Computed values

## monoclinic PbGe₂Br₆ in No. 12, 2D slab, 1 ML
HISS results
E_vac − E_VBM: 7.53 eV

## trigonal MgYCuP₂ (112̄0) surface in No. 156, 8.0 Å thick film
PBEsol results
E_vac − E_VBM: 3.87 eV